Calculated properties

Q: What does r²SCAN give for an atomically thin sheet of PbZnO2 in P4mm (2 monolayers)?
A: The hole mass (harmonic mean over directions) is 0.547 m_e.

Q: What does r2SCAN+rVV10 give for Bi2Sb2SeTe5 in C2/m (remark: doubtful: the gap is so narrow that the bands may be inverted)?
A: The hole mass (harmonic mean over directions) is 0.135 m_e.

Q: What does GGA-PBEsol give for rock-salt LiCl in Fm-3m?
A: The hole mass (harmonic mean over directions) is 1.144 m_e.

Q: What does PBE+D3(BJ) give for Au4Br3Cl in Imm2?
A: The hole mass (harmonic mean over directions) is 0.409 m_e, the highest zone-centre vibration of the computed cell is 298.3 cm⁻¹ and the energy of mixing from AuCl and AuBr in the I41/amd structure is 0.044 meV/atom.